DFT results

At the r²SCAN+rVV10 level, RbPdHBr6 (P-1) shows a mean Bader charge (Rb) of 0.87 e, a mean Bader charge (Pd) of 0.69 e, a mean Bader charge (H) of 0.28 e and a mean Bader charge (Br) of -0.31 e. At the r²SCAN level, V6CoRh5 (Immm) shows a mean Bader charge (V) of 1.02 e, a mean Bader charge (Co) of -0.60 e and a mean Bader charge (Rh) of -1.10 e.